Calculated properties

crystal; space group; system; method; result
Mg3SSe2; Cc, #9; (010) slab, film 12.4 angstroms in thickness; DFT-HSE06; "mean nearest-neighbor separation 2.454 Å; height difference between the highest and lowest nuclei in the film 10.64 Å; shortest interatomic distance d_min 2.360 Å"
ordered InP0.5As0.5; Pmn2_1, #31; (100) slab, film 6.3 angstroms in thickness; DFT-PBEsol; E_vac − E_VBM 5.05 eV